Calculated properties

With DFT-r2SCAN, we obtain for a Ga vacancy with added 3 H near the interface of amorphous SiO2 on amorphous InGaZnO4 (2.6 Å into the amorphous InGaZnO4 from interface 1) (remark: one site in one model; a metastable level in HSE06; the glass itself may hold the carrier; includes a wider rearrangement of the stack; the same calculation in HSE06 missed its lab check) a (+2/+1) charge transition level above the a-InGaZnO4 VBM of 1.28 eV.